Calculated properties

L12 TiNi3; GAM; lowest zone-center optical phonon frequency (negative if imaginary) 213.9 cm⁻¹
Sc4S (space group R-3m); MS1; calculated VBM–CBM gap 0.00 eV
orthorhombic Pd2Si (space group Immm, #71); rVV10; near-Fermi-level density of states (DOS, window half-width ≈ 0.2 eV) 0.376 states/eV per atom; average Fermi velocity 7.537 10⁵ m/s
orthorhombic PtCuAl (space group Ama2, #40); EAM (force field); bulk modulus K 132 GPa
cubic Mo3Pb (space group Pm-3n, #223); N12; mean atomic volume 16.9 Å³ per atom
tetragonal LaTi2Ga2 (space group I4/mmm, #139), on the lattice of LaSc2Ga2; DFT (PBEsol); directionally averaged resistivity–mean free path product 17.11 10⁻¹⁶ Ω m²; resistivity–mean free path product in the basal plane 19.19 10⁻¹⁶ Ω m²; product of resistivity and electron mean free path along the c direction 14.06 10⁻¹⁶ Ω m²
rhombohedral ZrS2 (space group R-3m, #166), +0.5% biaxial strain in the (0001) plane; r2SCAN+D3(BJ); total energy per atom referenced to zero strain 0.589 meV/atom; mean in-plane normal stress in the tension-positive convention 0.818 GPa
rhombohedral NaBa2AgBr6 (space group R3, #146); PET-OMat-S (machine-learned potential); enthalpy of formation -1.81 eV/atom